With PBEsol ΔSCF on r2SCAN+rVV10 geometries, we obtain for a surface Si atom (bonded to H and 2 Si, and to O of the adsorbate; 0.1 Å above the adsorbate-free surface's top heavy atom) beside reacted SO2 (inserted into a surface Si-Si bond) on 2×1-reconstructed Si(100) slab with both atoms of every dimer singly H-terminated (adsorption density 0.85 nm⁻²) (remark: its lab check passed, but had no case like this; other products may be lower) a Si 2p3/2 core-electron binding energy (CEBE) from the adsorbate-free substrate's vacuum level on a scale anchored to one measured line of 105.04 eV and a Si 2p3/2 binding energy shift relative to the substrate peak of 1.05 eV. With PBEsol ΔSCF on r2SCAN+rVV10 geometries, we obtain for a surface Si atom (bonded to 2 O and C, and to C of the adsorbate; 1.8 Å below the adsorbate-free surface's top heavy atom) beside reacted AlMe3 (split into C2H6Al (on O) and CH3 (on Si)) on a-SiO2 (4.1 Si-CH3/nm²) (adsorption density 0.69 nm⁻²) (remark: its lab check passed, but had no case like this; one small patch, and a learned potential made the glass; other products may be lower) a Si 2p3/2 core-electron binding energy (CEBE) from the adsorbate-free substrate's vacuum level on a scale anchored to one measured line of 106.66 eV and a Si 2p3/2 binding energy shift relative to the substrate peak of -1.17 eV.